First-principles data

r²SCAN on HSE06 geometries gives an oxygen–vacancy defect pair (O_As–V_Ga) in gallium arsenide (GaAs) (charge 0, spin 1, about Cs symmetry, nucleus: As with 4 Ga at 2.45 to 2.48 Å, 4.11 Å from the atom with the most spin, mean of 2 alike) (remark: the isotropic part lacks core polarization; in a test radical the isotropic part was over 25% off the all-electron value) an isotropic ⁷⁵As hyperfine coupling a of 10.4 MHz and an axial ⁷⁵As hyperfine coupling b (A∥ = a + 2b) of 8.74 MHz.
DD-PBE0 on HSE06 geometries predicts that an arsenic–nitrogen defect pair (As_Si–N_O) in alpha-quartz silica in P3221 (charge -1, spin 1/2, about C1 symmetry, nucleus: As with 1 N at 1.70 Å and 3 O at 1.80 to 1.95 Å, part of the defect and with the most spin) (remark: this charge is never the stable one; the isotropic part lacks core polarization) has an isotropic ⁷⁵As hyperfine coupling a of 3782 MHz and an axial ⁷⁵As hyperfine coupling b (A∥ = a + 2b) of 114 MHz.
r²SCAN on HSE06 geometries predicts that arsenic replacing zirconium (As_Zr) in baddeleyite (zirconium dioxide) (charge -2, spin 1/2, about C1 symmetry, nucleus: As with 2 O at 1.84 to 1.85 Å, part of the defect and with the most spin) (remark: this charge is never the stable one; the isotropic part lacks core polarization; in a test radical the isotropic part was over 25% off the all-electron value) has an isotropic ⁷⁵As hyperfine coupling a of -93.2 MHz and an axial ⁷⁵As hyperfine coupling b (A∥ = a + 2b) of 276 MHz.